Calculated properties

r2SCAN+rVV10 run on single Fe atom on freestanding 1T-TiS₂ monolayer with one S vacancy in the top S layer, adsorption geometry, approach from the underside finished: Bader charge of Fe = 0.49 e, local magnetic moment on the Fe atom from Hirshfeld partitioning = 2.42 Bohr magnetons, total magnetization = 0.01 Bohr magnetons, d_min(Fe–S) = 2.14 angstrom, d_min(Fe–Ti) = 2.64 angstrom
LAK on r2SCAN geometries run on amorphous oxide with a metal composition of In:Ga:Zn = 2:1:1, O atom (bonded to 1 In and 2 Ga; 3.75 Å from the defect) at an O vacancy holding two H (charge +2; as one H on metal and a hydroxyl; the missing O was bonded to 3 In; nearest metals In at 1.9 Å, In at 2.1 Å, In at 2.3 Å, In at 3.1 Å and Ga at 3.3 Å) (remark: such values missed their lab check; a learned potential made the glass) finished: ¹⁷O quadrupolar coupling constant C_Q = 5.33 MHz
HSE06 on r2SCAN geometries run on amorphous InGaZnO₄ with a low mass density of 5.24 g cm⁻³, In atom (bonded to 5 O; 3.97 Å from the defect) at an O vacancy holding one H (charge -1; as H on metal; the missing O was bonded to 2 In and 2 Zn; nearest metals Zn at 2.1 Å, In at 2.2 Å, In at 2.3 Å, Zn at 2.3 Å and Ga at 3.4 Å) (remark: such values missed their lab check, which had only other elements; a learned potential made the glass; it may ionize in a larger cell; metals trap two of the electrons, and in HSE06 such forms are almost never as stable as charge +1) finished: ¹¹⁵In nuclear quadrupole coupling constant (C_Q) = -278 MHz
ωB97M-V/SMD//B3LYP-D4 run on neutral Si–N bond hydrolysis in Si(NH₂)₃–NHSi(CH₃)₃ (SiCN cluster model) in water, microsolvated by 3 additional waters, in pure water, associative channel (remark: this method missed its lab check) finished: free energy of the pre-reaction complex with respect to the isolated reactants at 25 °C = 10.1 kJ mol⁻¹, ΔG of TS1 for Si-O bond formation at 25 °C with respect to the separate reactants = 78.3 kJ mol⁻¹, ΔG(INT1, adduct) at 25 °C relative to separated reactants = -3.8 kJ mol⁻¹, ΔG of TS2 vs. separated reactants (H transfer, 25 °C) = 29.4 kJ mol⁻¹, ΔG(IM2) relative to isolated reactants (adduct, T = 25 °C) = 22.7 kJ mol⁻¹, TS3 free energy referenced to the free reactants (H transfer, 25 °C) = 23.1 kJ mol⁻¹
GGA-PBEsol run on (101)-oriented alpha-cristobalite SiO₂ with 4.9 Q3 Si-OH surface sites per nm², band of the O-H stretch of OH bonded to Si (the lower in wavenumber of 2 such; one mode per cell) at the reacting site after the step Hf-O-H* + HfCl4 → Hf-O-HfCl3* + HCl (earlier: HfCl4 binds at O-H and loses Cl as HCl, then H2O replaces the grafted group's Cl with OH, releasing HCl (three times)), slab model with a cell area of 1.6 nm² (remark: not checked against measurements; the product may have lower forms) finished: IR band intensity per simulation cell (electric field along the surface normal) = 6.1 km/mol
ωB97M-V//r2SCAN+rVV10 run on SiCl4 adsorbed on hydroxylated tetragonal SrTiO3(001), SrO-ended, with 3.3 OH that bridge two Sr and 3.3 lattice OH per nm², coverage 0.83 per nm², reacted: split into SiCl3 (on O and Sr) and Cl (on Sr), 1 Si-Cl bond opened (remark: not checked against measurements; the real surface's reconstruction is left out; the surface is metastable, as it has a lower form; other products may be lower) finished: adsorption energy with surface reaction, referenced to the gas-phase molecule (exothermic negative) = -3.29 eV
optB88-vdW//rev-vdW-DF2 run on Ti(N(CH3)2)4 adsorbed on Si/Ti-terminated C54-TiSi2(131) (axes a < b < c) (remark: the same calculation in rev-vdW-DF2 missed its lab check on binding energies; some starts fell apart, so it may be short-lived) finished: harmonic-oscillator adsorption free energy at 10 Pa, 200 °C = -0.85 eV, harmonic-oscillator adsorption free energy at 10 Pa, 300 °C = -0.44 eV, harmonic-oscillator adsorption free energy at 10 Pa, 400 °C = -0.04 eV
PBEsol + Boltzmann transport with a constant mean free path run on rock-salt YTe in Fm3̄m, r2SCAN-optimized geometry (remark: the same calculation in r2SCAN missed its lab check; without dispersion, so weakly bound layers or chains may lie too far apart; the lattice has imaginary phonons at 295 K in one or more functionals) finished: ordinary low-field Hall coefficient RH at 295 K (negative for electrons) = -2.91 ×10⁻¹⁰ m³/C
HSE run on 4H-SiC in P63mc, Rh on Si's site, 4H polytype, hexagonal (h) Si site, charge +1 (remark: from a small supercell, whose images affect the defect strongly) finished: Rh–C distance to the 3 nearest C neighbors = 1.96 angstrom, force constant k of the Rh–C stretch (3 nearest C atoms) = 10.7 eV/Å², d(Rh–C) for the 4th nearest C atom = 1.99 angstrom, k_stretch(Rh–C) for the 4th nearest C = 10.5 eV/Å²
DD-RSH-CAM run on zinc-blende BP in F-43m, Sn on P's site (remark: unreliable, as a larger cell changes the relaxation energy greatly; this method missed its lab check on levels) finished: average phonon energy ⟨ħω⟩ for electron trapping at a defect of charge 0 = 87 meV
LAK on r2SCAN geometries run on amorphous oxide of In and Ga in the atomic ratio 1:2, In atom (neighbours O at 2.12, 2.15, 2.19, 2.24 and 2.51 Å; nearest metal Ga at 2.97 Å; 3.71 Å from the defect) at an O vacancy (charge +1; the missing O was bonded to 1 In and 2 Ga; nearest metals Ga at 1.7 Å, In at 1.9 Å, Ga at 2.3 Å, In at 2.7 Å and Ga at 3.5 Å) (remark: a learned potential made the glass; this form is never the stable one in HSE06) finished: s-like net spin within the atom's PAW radius = 0.024 electrons, p spin population ρp inside the atom's PAW sphere = 0.015 electrons, net spin of d character in the atom's projector augmented-wave sphere = 0.005 electrons
DD-RSH-CAM run on CdI2-type HfS₂, germanium at the sulfur position (GeS) (remark: a charge may not be stable) finished: ε(2-/-) − Ev = 1.79 eV, Ec − ε(2-/-) = 0.26 eV